First-principles data

wurtzite GaN [P63mc], Cd on Ga's site next to S on N's site, charge +1, spin 1/2, about C1 symmetry, nucleus: Cd with 3 N at 2.10 to 2.21 Å and 1 S at 2.40 Å, part of the defect, 2.21 Å from the atom with the most spin; DD-PBE0 on HSE06 geometries (remark: the isotropic part lacks core polarization); Fermi contact coupling constant of ¹¹¹Cd: 380 MHz; ¹¹¹Cd dipolar hyperfine constant A_dip (A∥ = A_iso + 2A_dip): -40.2 MHz
β-Ga2O3, gallium-site cadmium (CdGa), charge 0, spin 1/2, on the Ga site with 6 O at a mean 2.00 Å, about C1 symmetry, nucleus: Cd with 6 O at 2.11 to 2.26 Å, part of the defect, 2.17 Å from the atom with the most spin; DFT-HSE06 (remark: the isotropic part lacks core polarization); Fermi contact coupling constant of ¹¹¹Cd: 435 MHz; ¹¹¹Cd dipolar hyperfine constant A_dip (A∥ = A_iso + 2A_dip): -55.9 MHz